Simulation summary

1. MnNiSe2 [P-4m2]: r²SCAN+rVV10 (remark: doubtful: it relaxed to a cell whose proportions differ from the given one's by over 8%) compression modulus 25 GPa
2. LaTi2Ni [P4/mmm]: PET-OMat-S (machine-learned potential) compression modulus 70 GPa
3. Sc5InN6 [P2/m]: DFT-PBEsol compression modulus 207 GPa
4. ZnAl2SnO6 [P-3m1]: SevenNet-0+D3(BJ) (machine-learned potential) compression modulus 80 GPa
5. Ti2PdIn [P4/mmm]: SevenNet-l3i5 (machine-learned potential) compression modulus 127 GPa
6. TiSiC2 [P-4m2]: PET-MAD-S 1.6 (machine-learned potential) compression modulus 189 GPa
7. BeSiAs2 [Pna21]: SevenNet-0 (machine-learned potential) compression modulus 68 GPa
8. TiCoZn [Cmcm]: DFT-HSE06 compression modulus 165 GPa
9. HfNbAs [P4/nmm]: PET-OMAD-S (machine-learned potential) (remark: doubtful: the cell is unstable against strain in DFT) compression modulus 156 GPa
10. gallium oxide (Ga2O3) [Pnnm]: DFT-PBEsol compression modulus 20 GPa [expt.: Ga2O3 (β, C2/m): bulk modulus 185 GPa (Voigt average from measured single-crystal stiffnesses)]
11. ZnPbPAs [R3m]: DFT-PBEsol compression modulus 57 GPa
12. Fe2CoPd [Cmmm]: DFT-PBEsol compression modulus 205 GPa